Calculated properties

Molybdenum at an interstitial site (Mo_i) in wurtzite GaN (charge +2, spin 1, about Cs symmetry, nucleus: Ga with 4 N at 1.91 to 1.99 Å, 3.87 Å from the atom with the most spin, mean of 2 alike) was studied in PBEsol on HSE06 geometries, where its quadrupole coupling eQVzz/h of ⁶⁹Ga equals 19.0 MHz and its net spin on the atom (in its Voronoi cell) equals 0.002 electrons.